First-principles data

With DFT-PBE, we obtain for Ru₃O₅F (No. 31) a bulk elastic modulus of 228 GPa.
Calculations on alpha-AlNaO₂ (No. 166) with the RPA on formation and cohesion (on PBEsol's orbitals) yield a random-phase-approximation (RPA) formation energy of -2.82 eV/atom and a cohesive energy in the random-phase approximation of 5.07 eV/atom. Measurements on AlNaO2 (Pna21) find a formation enthalpy of -273 kcal/mol (298 K).
With DFT (r²SCAN), we obtain for MnSiB₂O₆ (No. 148) (start: r²SCAN) an energy gap Eg of the r²SCAN calculation used as input to G₀W₀ of 3.94 eV.
Calculations on ZnFeRbP₂ (No. 119) with DFT (r2SCAN) yield a formation energy of -0.5 eV/atom.
Calculations on Mn₃Mg₂Li₂As₄ (No. 121) with DFT (r2SCAN) yield a density ρ of 3.94 g/cm^3 and a cohesive energy (E_coh) of 3.18 eV/atom.
With r²SCAN+U, we obtain for WMnNdO₆ (No. 4) a formation energy of -2.6 eV/atom.
Calculations on W₃TeSe₅ (No. 8) with optB86b-vdW yield a formation energy of -0.5 eV/atom.
Calculations on CoAcO₃ (No. 74) with a test of r²SCAN+U's magnetic order (no splitting calculated) yield a mean AM spin splitting at the HSE06 level of 0.000 eV.
With DFT (r2SCAN), we obtain for Ga₂Mn₂La (No. 139) a density ρ of 6.33 g/cm^3, a cohesive energy (E_coh) of 3.58 eV/atom and a total density of states (TDOS) at EF of 0.389 per eV per atom.
Calculations on WZnPb₂O₆ (No. 148) with DD-r²SCANH with spin-orbit coupling yield a DD-r2SCANH minimum direct gap minus fundamental gap of 0.32 eV.
With DFT-PBE, we obtain for TiMnFe4Si2 (P4/mmm) a magnetization M of 0.4 μ_B/atom.
With DFT (r2SCAN), we obtain for AlGaLaH (No. 109) (element: H) an energy above hull (E_hull) of the H-free host framework of 17 meV per atom.